DFT results

1. monoclinic Mo₄SeS₇ (Cm, No. 8): vdW-DF-cx (remark: doubtful) mean electron effective mass 0.56 electron masses
2. tetragonal Ta₄MoWCo₂ (P4/mmm, No. 123), under biaxial strain of +2.25% in the (110) plane, other dimensions fixed: DFT-PBE net magnetic moment 0.26 μB per atom